Calculated properties

interstitial oxygen in amorphous InGaZnO₄ quenched at 270 K/ps, at a site where it rests at charge 0 as a peroxide ion, with O bonded to Zn at 1.91 Å, Ga at 2.05 Å, and O bonded to Ga at 1.98 Å, Zn at 1.99 Å, Fermi level at the conduction band minimum, against ½O2; DD-PBE0 (remark: a learned potential made the glass; not checked against measurements, and a related check on crystals missed; a single hole may be bound too weakly; one site in one model); formation energy (charge -1) -0.63 eV
hydroxylated α-cristobalite SiO₂(101) surface with a single-silanol density of 4.9 OH/nm², etch step (*CH2)2(*O)SiF + HF(g) + H2O(g) → (*CH2)(*O)SiF2 + *CH3 + H2O(g) (HF breaking the Si-C back bond, with H2O as the proton's relay; CH2 in place of two of the site's O neighbours), periodic surface cell, 1.63 nm² in area; r2SCAN+rVV10; zero-point correction to the activation barrier (from the adsorbed state) -0.10 eV; zero-point correction to the transition-state energy (relative to the separated reactants) 0.09 eV; zero-point correction to the co-adsorption energy of both molecules before reaction 0.19 eV; zero-point correction to the reaction energy (from the separated reactants to the separated products) 0.12 eV